TlSnBr3 (R3c, no. 161) / HSE06 / calculated bandgap energy 3.09 eV
NaH2N (P-421m), -1% biaxial strain in the (001) plane / LDA / calculated bandgap energy 2.77 eV
Hf4AgSnN2 (P-6m2, no. 187) / HSE06 / calculated bandgap energy 0.00 eV
Ba2NF (R-3m), +2.4% biaxial strain in the (0001) plane / vdW-DF2 / calculated bandgap energy 0.98 eV
Na2InAlSeS3 (P1, no. 1) / evGW0@PBEsol / calculated bandgap energy 4.01 eV
La2Rh2Ag (P2/m) / HSE12s / calculated bandgap energy 0.00 eV
Zr2Co2Ag (C2/m, no. 12) / PBEsol / calculated bandgap energy 0.00 eV
PdAuIn4 (P4/mmm, no. 123) / HSEsol / calculated bandgap energy 0.00 eV
Hg2Cd2S3Se (P3m1, no. 156) / r2SCAN / calculated bandgap energy 0.36 eV
Al4GaSb4As (Imm2, no. 44) / mBJ / calculated bandgap energy 1.29 eV
LiYAl4 (P-3m1, no. 164) / r2SCAN / calculated bandgap energy 0.00 eV
LaYMo2N6 (Amm2, no. 38), -1.5% biaxial strain in the (010) plane / HSE06 / calculated bandgap energy 1.49 eV
scheelite-type barium tungstate (I41/a, no. 88), -3% biaxial strain in the (001) plane, other dimensions held / DSH / calculated bandgap energy 8.04 eV
Na2TiTeO6 (R3, no. 146), -0.8% biaxial strain in the (0001) plane / HSE06 / calculated bandgap energy 4.60 eV
Zr6InZn (Pm-3, no. 200) / HSE06 / calculated bandgap energy 0.00 eV
RbAgCaH4 (I4mm, no. 107) / PBEsol / calculated bandgap energy 1.26 eV
CsCl-type YIr / LDA / calculated bandgap energy 0.00 eV
Sr4AsBiO (I4mm) / HISS / calculated bandgap energy 1.94 eV
Si2Sb2TeSe5 (P1, no. 1) / HSE06+D3(BJ) / calculated bandgap energy 1.07 eV
Cd3Hg2Zn3S8 (P3m1, no. 156), -3% biaxial strain in the (0001) plane, other dimensions held / EV93 / calculated bandgap energy 1.28 eV
In3GaN4 (I-42m), +3% biaxial strain in the (001) plane, other dimensions held / HSE06 / calculated bandgap energy 0.65 eV
B-tantalum pentoxide (C2/c, no. 15) / r2SCAN+rVV10+SOC / calculated bandgap energy 3.67 eV [expt.: Ta2O5 (phase not stated): band gap = 4.0 eV (approximate)]
MgGa2SiAs4 (I-42m, no. 121) / HSE06 / calculated bandgap energy 1.57 eV
TaNiSi (F-43m), -2% biaxial strain in the (001) plane / PBEsol+DMFT / calculated bandgap energy 0.00 eV